First-principles data

gas-phase reaction LaCp2(iPr) → LaCp2 + iPr
functional: PBE0-D3(BJ)
La-C internuclear distance to the outgoing ligand in the undissociated reactant: 2.474 Å
sum of Wiberg-Mayer bond orders to the leaving ligand: 0.75
relaxed force constant of the dissociating bond: 127 N/m
QTAIM charge of the leaving ligand in the reactant: -0.56 e
electronic dissociation energy to frozen fragments: 267 kJ/mol

gas-phase reaction LaPh3 → LaPh2 + Ph
functional: PBE0-D3(BJ)
La-C internuclear distance to the outgoing ligand in the undissociated reactant: 2.446 Å
sum of Wiberg-Mayer bond orders to the leaving ligand: 0.78
relaxed force constant of the dissociating bond: 140 N/m
QTAIM charge of the leaving ligand in the reactant: -0.64 e
electronic dissociation energy to frozen fragments: 342 kJ/mol